DFT results

LAK on r²SCAN geometries run on a-InGaZnO4 (cooling rate 3 K/ps), O atom (bonded to 1 Ga and 2 Zn; 3.80 Å from the defect) at interstitial H (charge -1; as a hydroxyl; nearest metals Ga at 2.6 Å, Ga at 2.6 Å, Zn at 3.1 Å, Zn at 3.1 Å and Zn at 3.2 Å) (remark: such values missed their lab check; a learned potential made the glass; metals trap two of the electrons, and in HSE06 such forms are almost never as stable as charge +1; includes a lasting rearrangement of the glass) finished: ¹⁷O QCC (C_Q) = 4.95 MHz
optB88-vdW//r²SCAN+rVV10 run on OH-terminated amorphous SiO2 (4.1 OH nm⁻²), hexamethyldisilazane adsorbed, 1.45 nm² supercell (remark: not checked against measurements; one patch of a glass that a learned potential made; the reference surface relaxed to a lower form; the slab has a lower form) finished: ΔE_ads for the molecularly adsorbed state (negative = stable) = -1.38 eV
r²SCAN+rVV10 run on bare Ru(0001), O atom (in C4CrO4; bonded to C, and to Ru of the surface; O-C 1.22 Å, O-surface Ru 2.19 Å) of reacted Cr(CO)6 (split into C4CrO4 (on Ru) and 2 × CO (on Ru)), coverage 0.99 per nm² (remark: other products may be lower) finished: perpendicular height above the outermost heavy atom of the adsorbate-free substrate = 2.2 Å
r²SCAN ΔSCF on r²SCAN+rVV10 geometries run on hydroxylated m-HfO2(-111) slab with 2.3 singly coordinated and 2.3 bridge-bonded OH groups per nm² of surface, C atom (bonded to 2 H and 2 C; C-C 1.52 to 1.53 Å) of intact adsorbed BuPO3H2, surface coverage 0.76 nm⁻² (remark: not checked against measurements; at best metastable, as a reacted form is lower) finished: core-level C 1s binding-energy shift (relative to C bonded to 2 H and 2 C in gaseous BuPO3H2, 1.52 and 1.52 Å from its heavy neighbours) = -1.08 eV, initial-state part of the C 1s shift (relative to C bonded to 2 H and 2 C in gaseous BuPO3H2, 1.52 and 1.52 Å from its heavy neighbours) = -0.10 eV, final-state (screening) part of the C 1s shift (relative to C bonded to 2 H and 2 C in gaseous BuPO3H2, 1.52 and 1.52 Å from its heavy neighbours) = -0.98 eV
HSE06-D3(BJ)//r²SCAN+rVV10 run on H/Si(100)-(2×1) with H-Si-Si-H dimers, etch step (*O)(*Si)(*SiH)SiH + H2O2(g) → (*Si)(*SiH)SiH(OH) + *OOH (H2O2 breaking the Si-O back bond; O inserted in one of its back bonds), 1.18 nm² surface cell (remark: not checked against measurements) finished: product energy relative to the separated reactants = 0.44 eV
transition-state theory on rev-vdW-DF2//r²SCAN+rVV10 run on bare Mo(110), reaction Ru(tmm)(CO)3 → C7H5O3Ru* + H* (by C-H scission; Ru(tmm)(CO)3 = tricarbonyl(trimethylenemethane)ruthenium) at a full inhibitor layer of pyridine (bound by pyridine → C5H4N* + ½ H2; 4.6 per nm²), 1.54 nm² cell, gas at 10 Pa (remark: not checked against measurements; assumes that the H is carried off; with estimated vibrations) finished: log10 of the net turnover frequency in s⁻¹ at 150 °C, neglecting competing reactions = -25.0, log10 of the net turnover frequency in s⁻¹ at 250 °C, neglecting competing reactions = -20.8, log10 of the net turnover frequency in s⁻¹ at 350 °C, neglecting competing reactions = -17.9